## CH2C(C)CH2 adsorbed on Al/Cu-terminated η2-CuAl(001) (axes b < c < a)
r2SCAN+rVV10//rev-vdW-DF2 results
remark: the same calculation in rev-vdW-DF2 missed its lab check
E$_{form}$ using CH$_{4}$ gas and H$_{2}$ gas as references: 4.80 eV